Simulation summary

Mg3EuLa2 (P-3m1) by DFT-r2SCAN -> G 18 GPa, E 45 GPa
CdCaClF3 (R3m) by DFT-r2SCAN -> V/N 16 Å3/atom